Relaxed structures from a DFT study of an As vacancy near the interface of pseudomorphic Al0.25Ga0.75As on GaAs(001)

They can include metastable forms and reference structures, such as a clean host or a free molecule. Learned potentials proposed many of the starting structures, and made any amorphous part.

A periodic cell (Al12As95Ga84, charge -1), relaxed in HSE06:
191
Lattice="11.3359 0 0 0 11.3359 0 0 0 34.0223" pbc="T T T"
As 1.432 1.394 0.702
As 7.099 1.396 0.699
As 4.273 4.237 0.7
As 9.94 4.237 0.699
As 1.431 7.063 0.698
As 7.099 7.063 0.7
As 4.274 9.905 0.698
As 9.942 9.904 0.702
Ga 0.019 2.815 2.126
Ga 5.688 2.814 2.129
Ga 2.853 5.648 2.126
Ga 8.522 5.647 2.129
Ga 0.023 8.48 2.13
Ga 5.688 8.483 2.126
Ga 2.856 11.313 2.13
Ga 8.521 11.317 2.126
As 4.279 1.39 3.547
As 9.944 1.392 3.545
As 1.441 4.226 3.544
As 7.111 4.225 3.549
As 4.276 7.059 3.543
As 9.946 7.057 3.547
As 7.11 9.895 3.544
As 1.449 9.887 3.55
Ga 2.859 2.805 4.969
Ga 8.53 2.806 4.977
Ga 0.028 5.638 4.976
Ga 5.693 5.643 4.97
Ga 2.869 8.467 4.984
Ga 8.531 8.477 4.969
Ga 0.028 11.307 4.966
Ga 5.698 11.308 4.976
As 1.449 1.38 6.383
As 7.123 1.38 6.396
As 4.279 4.219 6.384
As 9.956 4.213 6.396
As 1.452 7.042 6.398
As 7.116 7.056 6.384
As 4.293 9.884 6.398
As 9.955 9.887 6.383
Ga 0.038 2.786 7.825
Ga 5.694 2.8 7.808
Ga 2.862 5.612 7.833
Ga 8.536 5.641 7.808
Ga 0.041 8.475 7.814
Ga 5.723 8.473 7.833
Ga 2.861 11.295 7.814
Ga 8.549 11.298 7.825
As 4.282 1.375 9.22
As 7.123 4.212 9.212
As 4.277 7.058 9.22
As 9.96 7.054 9.22
As 1.444 9.891 9.239
As 9.978 1.357 9.255
As 1.459 4.172 9.259
As 7.164 9.876 9.259
Ga 8.544 2.791 10.634
Ga 0.036 5.631 10.635
Ga 5.7 5.635 10.621
Ga 5.704 11.299 10.636
Ga 2.852 2.715 10.711
Ga 2.864 8.471 10.661
Ga 8.62 8.483 10.711
Ga 0.051 11.284 10.731
As 7.129 1.378 12.048
As 4.289 4.202 12.024
As 9.957 4.207 12.048
As 7.133 7.047 12.024
As 1.42 7.06 12.049
As 4.275 9.916 12.05
As 1.513 1.254 12.211
As 10.081 9.822 12.211
Ga 2.875 5.648 13.405
Ga 5.687 8.46 13.405
Ga 0.082 2.811 13.453
Ga 5.708 2.819 13.452
Ga 8.517 5.628 13.452
Ga 8.524 11.253 13.453
Ga 0.247 8.433 13.801
Ga 2.902 11.09 13.801
As 9.877 1.459 14.83
As 4.134 7.202 14.806
As 4.308 1.452 14.882
As 1.416 4.293 14.867
As 7.031 4.304 14.867
As 9.884 7.028 14.882
As 7.043 9.92 14.867
Ga 2.342 8.993 15.322
Ga 2.855 2.878 16.231
Ga 8.458 8.481 16.231
Ga 8.446 2.89 16.297
Ga 0.007 5.715 16.336
Ga 5.565 5.771 16.259
Ga 5.62 11.328 16.337
Ga 11.075 0.262 16.532
As 1.488 7.287 17.484
As 4.048 9.848 17.483
As 7.066 1.432 17.702
As 1.455 1.464 17.71
As 4.217 4.303 17.691
As 9.904 4.27 17.702
As 7.033 7.119 17.691
As 9.873 9.881 17.709
Ga 2.767 5.801 18.997
Ga 5.535 8.57 18.996
Ga 8.465 0.024 19.126
Ga 5.642 2.869 19.095
Ga 11.312 2.872 19.126
Ga 8.467 5.695 19.094
Ga 0.051 8.465 19.057
Ga 2.872 11.286 19.057
As 4.223 1.434 20.5
As 9.91 1.427 20.536
As 1.414 4.322 20.483
As 7.064 4.272 20.525
As 4.219 7.118 20.495
As 9.902 7.114 20.5
As 1.4 9.937 20.508
As 7.015 9.922 20.483
Al 5.645 0.026 21.915
Al 11.331 0.006 21.931
Ga 2.813 2.871 21.904
Ga 8.483 2.853 21.939
Al 5.637 5.7 21.908
Al 11.311 5.692 21.915
Ga 2.814 8.523 21.924
Ga 8.465 8.524 21.903
As 1.405 1.438 23.34
As 4.239 4.274 23.341
As 1.396 7.096 23.347
As 7.063 7.097 23.341
As 4.241 9.94 23.347
As 9.898 9.932 23.34
As 7.065 1.424 23.351
As 9.913 4.272 23.351
Ga 2.824 0.02 24.762
Ga 8.49 0.01 24.767
Ga 11.326 2.847 24.767
Ga 5.653 2.85 24.763
Ga 2.818 5.681 24.764
Ga 8.486 5.684 24.763
Ga 5.655 8.518 24.764
Ga 11.317 8.512 24.762
As 4.245 1.427 26.195
As 9.913 1.424 26.193
As 1.411 4.258 26.196
As 7.077 4.259 26.193
As 4.243 7.093 26.192
As 9.91 7.091 26.195
As 1.408 9.929 26.187
As 7.078 9.925 26.196
Al 5.664 0.006 27.607
Al 11.332 0.005 27.606
Ga 2.83 2.84 27.618
Ga 8.497 2.84 27.614
Al 5.662 5.675 27.605
Al 11.33 5.673 27.607
Ga 2.827 8.51 27.611
Ga 8.497 8.507 27.618
As 1.414 1.411 29.034
As 7.083 1.412 29.034
As 4.258 4.256 29.034
As 9.925 4.254 29.034
As 1.414 7.081 29.033
As 7.081 7.079 29.034
As 4.256 9.923 29.032
As 9.926 9.923 29.034
Ga 0.003 2.83 30.457
Ga 5.671 2.832 30.457
Ga 2.837 5.666 30.457
Ga 8.505 5.665 30.457
Ga 0.004 8.499 30.457
Ga 5.67 8.499 30.457
Ga 2.837 11.333 30.457
Ga 8.506 11.333 30.457
As 4.26 1.408 31.881
As 9.929 1.407 31.883
As 1.427 4.241 31.882
As 7.094 4.242 31.882
As 4.26 7.076 31.882
As 9.928 7.076 31.881
As 1.427 9.91 31.882
As 7.095 9.909 31.882
Ga 2.845 2.822 33.309
Ga 8.513 2.823 33.307
Al 0.011 5.657 33.298
Al 5.679 5.657 33.299
Ga 2.845 8.491 33.308
Ga 8.514 8.491 33.309
Al 0.012 11.324 33.301
Al 5.68 11.325 33.298

A periodic cell (Al12As95Ga84, charge -2, net moment 1 μB), relaxed in HSE06:
191
Lattice="11.3359 0 0 0 11.3359 0 0 0 34.0223" pbc="T T T"
As 1.432 1.395 0.703
As 7.099 1.395 0.702
As 4.272 4.237 0.703
As 9.941 4.237 0.702
As 1.431 7.062 0.701
As 7.099 7.063 0.703
As 4.274 9.905 0.701
As 9.941 9.904 0.703
Ga 0.019 2.815 2.13
Ga 5.687 2.815 2.13
Ga 2.852 5.649 2.13
Ga 8.521 5.649 2.13
Ga 0.02 8.481 2.13
Ga 5.687 8.483 2.13
Ga 2.855 11.316 2.13
Ga 8.521 11.317 2.13
As 4.276 1.393 3.547
As 9.943 1.393 3.546
As 1.44 4.228 3.546
As 7.109 4.227 3.546
As 4.274 7.062 3.545
As 9.943 7.059 3.547
As 1.444 9.892 3.544
As 7.108 9.896 3.546
Ga 2.859 2.809 4.975
Ga 8.527 2.808 4.976
Ga 0.025 5.641 4.978
Ga 5.692 5.643 4.973
Ga 2.861 8.475 4.979
Ga 8.527 8.477 4.975
Ga 0.028 11.307 4.969
Ga 5.694 11.311 4.978
As 1.448 1.382 6.383
As 7.119 1.386 6.391
As 4.279 4.224 6.386
As 9.95 4.217 6.391
As 1.446 7.053 6.391
As 7.112 7.056 6.386
As 4.282 9.889 6.391
As 9.954 9.888 6.383
Ga 0.032 2.791 7.82
Ga 5.696 2.804 7.816
Ga 2.864 5.634 7.827
Ga 8.531 5.64 7.816
Ga 0.032 8.473 7.823
Ga 5.702 8.472 7.827
Ga 2.863 11.303 7.823
Ga 8.545 11.303 7.82
As 4.286 1.384 9.226
As 9.966 1.37 9.245
As 1.454 4.195 9.229
As 7.117 4.218 9.223
As 9.952 7.049 9.226
As 4.273 7.063 9.232
As 1.444 9.891 9.236
As 7.141 9.881 9.229
Ga 0.035 5.62 10.646
Ga 5.715 11.3 10.646
Ga 2.863 2.775 10.684
Ga 8.539 2.797 10.653
Ga 5.696 5.639 10.65
Ga 2.856 8.48 10.683
Ga 8.56 8.472 10.684
Ga 0.044 11.292 10.708
As 1.49 1.336 12.131
As 7.13 1.38 12.063
As 4.282 4.222 12.055
As 9.956 4.205 12.063
As 1.439 7.025 12.054
As 7.114 7.054 12.055
As 9.999 9.846 12.132
As 4.311 9.896 12.053
Ga 0.058 2.803 13.499
Ga 5.717 2.827 13.475
Ga 8.509 5.619 13.475
Ga 2.918 5.687 13.504
Ga 5.649 8.417 13.504
Ga 8.533 11.277 13.499
Ga 0.067 8.379 13.616
Ga 2.956 11.267 13.615
As 9.969 1.366 14.899
As 4.332 1.453 14.911
As 1.428 4.277 14.888
As 7.072 4.264 14.895
As 9.883 7.004 14.911
As 7.059 9.907 14.888
As 4.069 7.266 14.951
Ga 1.627 9.709 15.004
Ga 5.567 5.768 16.227
Ga 8.51 2.826 16.305
Ga 2.845 2.85 16.281
Ga 8.485 8.49 16.282
Ga 0.055 5.718 16.379
Ga 0.036 11.298 16.394
Ga 5.618 11.281 16.378
As 1.529 7.303 17.501
As 4.033 9.808 17.501
As 1.446 1.439 17.742
As 7.078 1.417 17.709
As 4.234 4.3 17.696
As 9.919 4.258 17.708
As 7.035 7.102 17.697
As 9.896 9.89 17.742
Ga 2.751 5.788 18.999
Ga 5.548 8.585 18.999
Ga 8.479 0.007 19.13
Ga 5.65 2.861 19.095
Ga 11.329 2.856 19.129
Ga 8.475 5.685 19.096
Ga 0.044 8.43 19.061
Ga 2.906 11.292 19.061
As 4.243 1.432 20.527
As 9.918 1.418 20.545
As 1.422 4.306 20.507
As 7.072 4.263 20.535
As 4.229 7.107 20.494
As 9.904 7.093 20.527
As 1.408 9.928 20.506
As 7.03 9.914 20.508
Al 5.657 0.015 21.928
Ga 8.493 2.842 21.94
Ga 2.824 2.863 21.913
Al 5.641 5.695 21.908
Al 11.32 5.678 21.928
Ga 2.82 8.515 21.912
Ga 8.473 8.512 21.913
Al 0.008 11.327 21.928
As 1.411 1.427 23.352
As 7.076 1.418 23.366
As 4.248 4.27 23.355
As 9.918 4.26 23.366
As 1.406 7.091 23.357
As 7.066 7.088 23.355
As 4.244 9.929 23.357
As 9.909 9.924 23.352
Ga 2.83 0.009 24.765
Ga 8.5 0.002 24.771
Ga 5.66 2.844 24.767
Ga 11.334 2.835 24.771
Ga 2.825 5.677 24.768
Ga 8.491 5.675 24.768
Ga 5.659 8.51 24.768
Ga 11.326 8.506 24.765
As 4.251 1.42 26.204
As 9.92 1.416 26.207
As 1.416 4.253 26.205
As 7.082 4.253 26.205
As 4.248 7.088 26.205
As 9.916 7.085 26.204
As 1.413 9.922 26.2
As 7.083 9.919 26.205
Al 5.669 0.001 27.611
Ga 2.835 2.834 27.619
Ga 8.502 2.834 27.618
Al -0.001 5.667 27.611
Al 5.666 5.669 27.611
Ga 2.831 8.504 27.616
Ga 8.502 8.501 27.619
Al 0.001 11.334 27.613
As 1.419 1.407 29.042
As 7.086 1.408 29.042
As 9.928 4.25 29.042
As 4.26 4.251 29.042
As 1.417 7.076 29.041
As 7.085 7.076 29.042
As 4.259 9.919 29.041
As 9.928 9.917 29.042
Ga 0.007 2.827 30.46
Ga 5.675 2.828 30.46
Ga 2.84 5.662 30.46
Ga 8.508 5.661 30.46
Ga 0.006 8.495 30.461
Ga 5.673 8.496 30.46
Ga 2.841 11.33 30.461
Ga 8.509 11.329 30.46
As 4.263 1.406 31.888
As 9.931 1.405 31.888
As 1.428 4.24 31.887
As 7.096 4.24 31.888
As 4.262 7.074 31.887
As 9.93 7.073 31.888
As 1.428 9.908 31.888
As 7.096 9.908 31.887
Ga 2.847 2.821 33.311
Ga 8.515 2.821 33.31
Al 0.012 5.655 33.301
Al 5.68 5.656 33.302
Ga 2.847 8.489 33.311
Ga 8.515 8.489 33.311
Al 0.013 11.323 33.303
Al 5.681 11.324 33.301

A periodic cell (Al12As95Ga84, charge -3), relaxed in HSE06:
191
Lattice="11.3359 0 0 0 11.3359 0 0 0 34.0223" pbc="T T T"
As 1.428 1.399 0.701
As 7.096 1.398 0.701
As 4.269 4.241 0.701
As 9.938 4.24 0.701
As 1.428 7.065 0.7
As 7.096 7.067 0.701
As 4.271 9.908 0.699
As 9.937 9.908 0.701
Ga 0.016 2.818 2.13
Ga 5.684 2.817 2.129
Ga 2.85 5.651 2.13
Ga 8.518 5.652 2.129
Ga 0.016 8.483 2.128
Ga 5.684 8.486 2.13
Ga 2.852 11.32 2.127
Ga 8.518 11.319 2.13
As 4.274 1.395 3.542
As 9.942 1.394 3.542
As 1.438 4.229 3.544
As 7.107 4.229 3.539
As 4.273 7.063 3.541
As 9.941 7.062 3.542
As 1.442 9.894 3.535
As 7.106 9.897 3.544
Ga 2.857 2.809 4.975
Ga 8.525 2.811 4.973
Ga 0.023 5.644 4.978
Ga 5.692 5.644 4.971
Ga 2.857 8.478 4.973
Ga 8.526 8.478 4.975
Ga 0.028 11.307 4.966
Ga 5.691 11.312 4.978
As 1.448 1.379 6.377
As 7.116 1.389 6.383
As 4.281 4.223 6.379
As 9.947 4.219 6.383
As 1.446 7.058 6.382
As 7.112 7.055 6.379
As 4.277 9.889 6.382
As 9.957 9.888 6.377
Ga 0.03 2.79 7.813
Ga 5.696 2.803 7.819
Ga 2.866 5.638 7.819
Ga 8.532 5.639 7.819
Ga 0.034 8.473 7.827
Ga 5.697 8.47 7.819
Ga 2.862 11.301 7.827
Ga 8.546 11.306 7.813
As 4.288 1.38 9.223
As 9.959 1.377 9.233
As 1.454 4.197 9.204
As 7.118 4.217 9.221
As 9.955 7.047 9.223
As 4.278 7.057 9.224
As 1.444 9.891 9.236
As 7.138 9.881 9.204
Ga 0.043 5.61 10.643
Ga 5.725 11.292 10.643
Ga 2.859 2.786 10.67
Ga 8.537 2.798 10.664
Ga 5.7 5.635 10.66
Ga 2.863 8.472 10.683
Ga 8.55 8.476 10.67
Ga 0.034 11.301 10.704
As 1.452 7.001 12.036
As 4.334 9.883 12.037
As 1.484 1.359 12.103
As 7.131 1.375 12.067
As 4.285 4.21 12.052
As 9.961 4.205 12.067
As 7.125 7.051 12.053
As 9.976 9.851 12.103
Ga 0.048 2.792 13.517
Ga 5.709 2.813 13.491
Ga 8.523 5.627 13.491
Ga 2.939 5.684 13.517
Ga 5.652 8.397 13.517
Ga 8.544 11.287 13.517
Ga 0.101 8.402 13.552
Ga 2.934 11.236 13.553
As 4.301 1.426 14.895
As 9.968 1.367 14.939
As 1.429 4.275 14.891
As 7.078 4.258 14.897
As 9.91 7.035 14.894
Ga 1.398 9.937 14.886
As 7.06 9.906 14.891
As 4.078 7.257 14.972
Ga 5.575 5.761 16.208
Ga 2.832 2.833 16.291
Ga 8.508 2.828 16.302
Ga 8.503 8.504 16.291
Ga 0.059 5.734 16.378
Ga 0.078 11.259 16.418
Ga 5.601 11.276 16.378
As 1.537 7.307 17.521
As 4.027 9.799 17.52
As 7.064 1.422 17.711
As 4.227 4.302 17.693
As 9.914 4.272 17.71
As 7.034 7.11 17.693
As 1.417 1.463 17.777
As 9.873 9.919 17.776
Ga 2.738 5.783 19.005
Ga 5.552 8.599 19.004
Ga 8.455 0.007 19.144
Ga 5.639 2.867 19.091
Ga 11.329 2.882 19.143
Ga 8.469 5.697 19.091
Ga 0.029 8.439 19.057
Ga 2.899 11.307 19.057
As 4.237 1.44 20.539
As 1.414 4.322 20.537
As 7.065 4.272 20.537
As 4.228 7.109 20.498
As 9.896 7.1 20.539
As 1.401 9.936 20.51
As 7.015 9.922 20.537
As 9.905 1.431 20.551
Al -0.001 0.002 21.924
Al 5.643 0.025 21.942
Ga 2.817 2.869 21.919
Ga 8.485 2.852 21.938
Al 5.635 5.702 21.91
Al 11.312 5.694 21.942
Ga 2.815 8.521 21.905
Ga 8.468 8.52 21.918
As 1.403 1.433 23.36
As 7.069 1.429 23.377
As 4.242 4.277 23.365
As 9.908 4.268 23.377
As 1.402 7.106 23.369
As 7.06 7.094 23.365
As 4.231 9.935 23.369
As 9.904 9.934 23.36
Ga 2.818 0.015 24.77
Ga 8.494 0.011 24.773
Ga 11.326 2.843 24.773
Ga 5.654 2.853 24.772
Ga 2.819 5.686 24.77
Ga 8.483 5.683 24.772
Ga 5.651 8.517 24.77
Ga 11.321 8.518 24.77
As 4.244 1.426 26.211
As 9.914 1.423 26.215
As 1.41 4.26 26.211
As 7.076 4.261 26.216
As 4.242 7.094 26.213
As 9.911 7.093 26.211
As 1.406 9.931 26.213
As 7.077 9.927 26.211
Al 5.662 0.007 27.613
Al 11.33 0.007 27.619
Ga 2.828 2.841 27.62
Ga 8.496 2.84 27.62
Al 5.66 5.676 27.616
Al 11.329 5.674 27.613
Ga 2.826 8.511 27.619
Ga 8.496 8.508 27.62
As 1.414 1.415 29.047
As 7.081 1.413 29.046
As 4.254 4.256 29.047
As 9.923 4.256 29.046
As 1.411 7.082 29.046
As 7.08 7.082 29.047
As 4.255 9.925 29.045
As 9.922 9.923 29.047
Ga 2.836 -0.001 30.463
Ga 8.503 -0.001 30.462
Ga 0.001 2.833 30.462
Ga 5.669 2.833 30.462
Ga 2.834 5.668 30.461
Ga 8.503 5.667 30.462
Ga 0.001 8.5 30.463
Ga 5.669 8.502 30.461
As 4.259 1.411 31.889
As 9.926 1.41 31.889
As 1.424 4.245 31.889
As 7.092 4.244 31.889
As 4.258 7.078 31.888
As 9.926 7.078 31.889
As 1.424 9.912 31.89
As 7.092 9.912 31.889
Ga 2.842 2.826 33.311
Ga 8.511 2.825 33.311
Al 0.008 5.659 33.302
Al 5.676 5.66 33.302
Ga 2.843 8.493 33.311
Ga 8.51 8.493 33.311
Al 0.009 11.327 33.303
Al 5.677 11.328 33.302

A periodic cell (Al12As95Ga84, net moment 1 μB), relaxed in HSE06:
191
Lattice="11.3359 0 0 0 11.3359 0 0 0 34.0223" pbc="T T T"
As 1.407 1.426 0.702
As 7.075 1.427 0.704
As 4.249 4.268 0.703
As 9.916 4.268 0.703
As 1.407 7.096 0.706
As 7.076 7.094 0.702
As 4.248 9.936 0.704
As 9.917 9.936 0.703
Ga 2.828 0.017 2.128
Ga 8.497 0.017 2.127
Ga 5.663 2.852 2.129
Ga 11.331 2.851 2.125
Ga 2.83 5.685 2.127
Ga 8.496 5.684 2.128
Ga 5.663 8.518 2.126
Ga 11.331 8.523 2.132
As 4.241 1.439 3.549
As 9.91 1.44 3.546
As 1.408 4.272 3.546
As 4.244 7.106 3.547
As 9.909 7.107 3.548
As 7.076 9.94 3.545
As 7.076 4.274 3.551
As 1.407 9.947 3.555
Ga 5.659 0.022 4.966
Ga 11.325 0.035 4.978
Ga 2.824 2.86 4.97
Ga 8.496 2.859 4.97
Ga 5.66 5.695 4.974
Ga 11.329 5.694 4.966
Ga 2.829 8.526 4.969
Ga 8.492 8.528 4.97
As 7.074 1.442 6.385
As 1.401 1.462 6.402
As 4.235 4.282 6.392
As 9.911 4.284 6.389
As 1.407 7.113 6.386
As 7.072 7.118 6.396
As 4.242 9.947 6.39
As 9.905 9.949 6.39
Ga 2.815 0.027 7.804
Ga 8.484 0.029 7.814
Ga 5.655 2.861 7.801
Ga 11.33 2.896 7.834
Ga 2.819 5.702 7.818
Ga 8.497 5.703 7.809
Ga 5.656 8.537 7.824
Ga 11.332 8.538 7.806
As 4.229 1.449 9.216
As 9.911 1.45 9.22
As 7.07 4.286 9.214
As 4.223 7.128 9.241
As 9.916 7.126 9.228
As 1.409 9.946 9.231
As 1.397 4.33 9.276
As 7.069 9.954 9.251
Ga 11.324 0.032 10.641
Ga 2.821 2.862 10.642
Ga 8.493 2.873 10.623
Ga 5.651 5.702 10.63
Ga 5.617 0.031 10.658
Ga 0.001 5.792 10.722
Ga 2.809 8.536 10.686
Ga 8.511 8.533 10.655
As 7.052 1.464 12.027
As 9.912 4.292 12.042
As 7.075 7.112 12.048
As 1.415 1.426 12.06
As 4.224 4.298 12.05
As 4.187 9.97 12.114
As 9.929 9.957 12.079
As 1.358 7.274 12.217
Ga 8.476 0.051 13.416
Ga 11.315 2.845 13.432
Ga 5.677 8.559 13.446
Ga 5.65 2.871 13.451
Ga 2.771 5.697 13.452
Ga 8.504 5.7 13.457
Ga 2.706 11.32 13.618
Ga 0.013 8.825 13.793
As 9.972 1.356 14.835
As 4.287 7.061 14.831
As 4.262 1.431 14.865
As 1.42 4.227 14.869
As 7.125 4.231 14.861
As 9.92 7.106 14.88
As 7.121 9.92 14.868
Ga 0.176 10.927 15.77
Ga 5.699 0.011 16.238
Ga 11.319 5.64 16.243
Ga 2.821 2.781 16.296
Ga 8.55 2.779 16.272
Ga 5.695 5.615 16.295
Ga 8.505 8.474 16.317
Ga 3.064 8.275 16.502
As 1.361 1.215 17.497
As 10.009 9.922 17.588
As 7.105 1.396 17.689
As 4.248 4.216 17.693
As 9.939 4.217 17.686
As 1.385 7.043 17.71
As 7.083 7.049 17.709
As 4.295 9.947 17.71
Ga 0.023 2.704 18.997
Ga 8.567 11.305 19.047
Ga 2.79 0.001 19.073
Ga 5.679 2.808 19.107
Ga 2.85 5.62 19.127
Ga 8.517 5.63 19.111
Ga 5.692 8.466 19.134
Ga 11.318 8.516 19.099
As 4.246 1.384 20.503
As 9.939 1.383 20.508
As 1.407 4.163 20.471
As 7.093 4.223 20.53
As 4.25 7.063 20.537
As 9.933 7.06 20.517
As 1.427 9.896 20.524
As 7.131 9.905 20.499
Ga 2.842 2.805 21.934
Ga 8.519 2.804 21.936
Al 0.013 5.615 21.902
Al 5.677 5.644 21.941
Ga 8.516 8.476 21.944
Al 0.011 11.311 21.934
Al 5.682 11.309 21.91
Ga 2.835 8.483 21.955
As 7.086 1.387 23.345
As 9.933 4.232 23.349
As 1.412 7.041 23.342
As 4.27 9.906 23.349
As 1.42 1.392 23.356
As 4.257 4.232 23.353
As 7.088 7.063 23.357
As 9.931 9.902 23.357
Ga 0.008 2.816 24.778
Ga 5.676 2.813 24.772
Ga 2.839 5.648 24.777
Ga 8.512 5.649 24.775
Ga 0.006 8.473 24.771
Ga 5.675 8.486 24.779
Ga 2.846 11.319 24.775
Ga 8.506 11.317 24.776
As 4.256 1.404 26.2
As 9.921 1.404 26.198
As 1.42 4.237 26.202
As 7.089 4.236 26.195
As 4.253 7.072 26.198
As 9.922 7.07 26.201
As 1.423 9.899 26.192
As 7.088 9.906 26.202
Ga 2.839 2.824 27.626
Ga 8.506 2.824 27.624
Al 0.004 5.658 27.616
Al 5.673 5.657 27.611
Ga 2.838 8.492 27.624
Ga 8.506 8.492 27.626
Al 0.005 11.322 27.608
Al 5.672 11.327 27.616
As 1.412 1.405 29.036
As 7.081 1.408 29.039
As 4.257 4.252 29.038
As 9.923 4.25 29.039
As 1.413 7.076 29.039
As 7.08 7.075 29.038
As 4.255 9.918 29.039
As 9.925 9.919 29.037
Ga 0.001 2.832 30.462
Ga 5.669 2.833 30.463
Ga 2.835 5.667 30.463
Ga 8.503 5.667 30.463
Ga 0.001 8.501 30.463
Ga 5.669 8.5 30.463
Ga 2.834 11.334 30.462
Ga 8.504 11.335 30.462
As 4.248 1.421 31.885
As 9.916 1.421 31.886
As 1.414 4.255 31.886
As 7.082 4.255 31.886
As 4.248 7.089 31.887
As 9.916 7.089 31.886
As 1.414 9.923 31.886
As 7.082 9.923 31.886
Al 5.666 0.008 33.302
Al 11.334 0.008 33.302
Ga 2.832 2.842 33.31
Ga 8.5 2.842 33.31
Al 5.666 5.675 33.302
Al 11.334 5.677 33.303
Ga 2.831 8.51 33.311
Ga 8.501 8.51 33.31

A periodic cell (Al12As95Ga84, charge -1), relaxed in HSE06:
191
Lattice="11.3359 0 0 0 11.3359 0 0 0 34.0223" pbc="T T T"
As 1.399 1.427 0.703
As 7.066 1.427 0.705
As 4.241 4.268 0.704
As 9.908 4.269 0.705
As 1.397 7.096 0.707
As 7.067 7.094 0.704
As 4.239 9.937 0.707
As 9.907 9.936 0.703
Ga 2.814 0.017 2.135
Ga 8.485 0.014 2.131
Ga 5.651 2.85 2.134
Ga 11.32 2.849 2.131
Ga 2.818 5.683 2.131
Ga 8.484 5.683 2.133
Ga 5.652 8.516 2.131
Ga 11.317 8.52 2.135
As 9.897 1.438 3.547
As 1.396 4.272 3.549
As 4.23 7.105 3.549
As 7.063 9.939 3.549
As 4.227 1.44 3.552
As 7.062 4.273 3.553
As 9.894 7.107 3.552
As 1.388 9.947 3.555
Ga 5.642 0.02 4.974
Ga 11.304 0.03 4.989
Ga 2.809 2.859 4.981
Ga 8.48 2.854 4.975
Ga 5.643 5.691 4.982
Ga 11.314 5.692 4.974
Ga 2.808 8.526 4.971
Ga 8.475 8.525 4.981
As 7.056 1.441 6.388
As 1.385 1.455 6.403
As 4.217 4.284 6.401
As 9.893 4.278 6.388
As 1.388 7.117 6.388
As 7.05 7.117 6.401
As 4.217 9.946 6.388
As 9.88 9.949 6.403
Ga 2.796 0.022 7.819
Ga 8.449 0.023 7.838
Ga 5.637 2.856 7.813
Ga 11.311 2.885 7.838
Ga 2.799 5.711 7.83
Ga 8.479 5.697 7.813
Ga 5.623 8.535 7.83
Ga 11.312 8.538 7.819
As 4.212 1.443 9.225
As 9.895 1.439 9.225
As 7.05 4.284 9.217
As 9.891 7.121 9.225
As 1.392 9.942 9.244
As 1.378 4.325 9.264
As 4.194 7.14 9.26
As 7.008 9.956 9.264
Ga 2.8 2.865 10.641
Ga 8.472 2.861 10.626
Ga 5.629 5.706 10.639
Ga 8.468 8.534 10.64
Ga 5.551 0.014 10.716
Ga 11.308 0.026 10.665
Ga 11.32 5.782 10.716
Ga 2.786 8.549 10.736
As 7.039 1.45 12.03
As 9.884 4.294 12.03
As 1.417 1.436 12.055
As 4.215 4.291 12.053
As 7.043 7.118 12.053
As 9.896 9.917 12.053
As 1.323 7.243 12.216
As 4.091 10.011 12.217
Ga 8.486 0.037 13.409
Ga 11.298 2.849 13.409
Ga 5.655 2.87 13.458
Ga 2.755 5.686 13.459
Ga 8.464 5.678 13.458
Ga 5.648 8.58 13.458
Ga 2.588 0.062 13.809
Ga 11.27 8.744 13.804
As 10.038 1.297 14.811
As 4.295 7.04 14.836
As 4.288 1.47 14.887
As 1.422 4.203 14.872
As 7.142 4.192 14.873
As 9.864 7.046 14.887
As 7.131 9.913 14.872
Ga 0.49 10.838 15.325
Ga 5.715 0.017 16.233
Ga 11.318 5.619 16.233
Ga 8.608 2.727 16.267
Ga 2.83 2.781 16.344
Ga 5.727 5.608 16.299
Ga 8.552 8.504 16.343
Ga 3.098 8.238 16.539
As 1.346 1.208 17.487
As 10.127 9.987 17.486
As 7.137 1.376 17.696
As 4.272 4.231 17.707
As 9.959 4.197 17.696
As 1.38 7.032 17.713
As 7.104 7.064 17.707
As 4.303 9.956 17.714
Ga 0.072 2.697 19.001
Ga 8.639 11.264 19
Ga 2.787 0.035 19.06
Ga 5.706 2.803 19.1
Ga 2.861 5.627 19.131
Ga 8.532 5.63 19.1
Ga 5.708 8.475 19.131
Ga 11.302 8.548 19.06
As 4.27 1.384 20.505
As 9.955 1.38 20.5
As 1.423 4.175 20.488
As 7.109 4.226 20.529
As 4.262 7.073 20.54
As 9.951 7.065 20.505
As 1.437 9.898 20.511
As 7.161 9.913 20.487
Ga 2.862 2.806 21.927
Ga 8.537 2.798 21.92
Al 0.026 5.628 21.9
Al 5.689 5.646 21.934
Ga 2.841 8.494 21.944
Ga 8.529 8.473 21.927
Al 0.024 11.311 21.922
Al 5.708 11.309 21.9
As 7.102 1.391 23.345
As 9.944 4.234 23.345
As 1.424 7.052 23.345
As 4.284 9.911 23.345
As 1.433 1.393 23.352
As 4.27 4.235 23.355
As 7.1 7.065 23.355
As 9.942 9.902 23.352
Ga 0.019 2.817 24.768
Ga 5.687 2.814 24.767
Ga 8.521 5.648 24.767
Ga 2.847 5.651 24.771
Ga 0.013 8.478 24.768
Ga 5.684 8.488 24.771
Ga 2.857 11.322 24.768
Ga 8.518 11.316 24.768
As 4.264 1.407 26.2
As 9.93 1.405 26.196
As 1.426 4.24 26.201
As 7.096 4.239 26.196
As 4.26 7.074 26.198
As 9.928 7.071 26.2
As 1.43 9.905 26.192
As 7.095 9.908 26.201
Ga 2.843 2.825 27.621
Ga 8.511 2.823 27.619
Al 0.008 5.658 27.613
Al 5.677 5.658 27.609
Ga 2.842 8.493 27.62
Ga 8.509 8.492 27.621
Al 0.011 11.324 27.606
Al 5.677 11.327 27.613
As 1.414 1.408 29.037
As 7.083 1.41 29.039
As 4.258 4.253 29.038
As 9.925 4.252 29.039
As 1.415 7.078 29.038
As 7.081 7.077 29.038
As 4.257 9.92 29.038
As 9.927 9.921 29.037
Ga 0 2.832 30.461
Ga 5.668 2.833 30.462
Ga 2.834 5.667 30.462
Ga 8.502 5.666 30.462
Ga 0 8.501 30.461
Ga 5.667 8.5 30.462
Ga 2.834 11.335 30.461
Ga 8.503 11.334 30.461
As 4.245 1.422 31.886
As 9.913 1.422 31.887
As 1.41 4.256 31.886
As 7.079 4.256 31.887
As 4.244 7.091 31.888
As 9.913 7.09 31.886
As 1.411 9.924 31.887
As 7.078 9.924 31.886
Al 5.659 0.007 33.304
Al 11.328 0.007 33.303
Ga 2.826 2.841 33.312
Ga 8.494 2.841 33.313
Al 5.66 5.675 33.303
Al 11.328 5.676 33.304
Ga 2.825 8.51 33.314
Ga 8.493 8.508 33.311
